DFT results

Compound & Space group & Case & Functional & Remark & CBM effective mass [m_0] \\
\hline
silicon disulfide & - & sheet & revPBE+D3(BJ) & - & 0.28 \\
Sn₃PtS₇Se & R3m & +1% uniaxial strain along [0001] & PBE & doubtful & 0.51 \\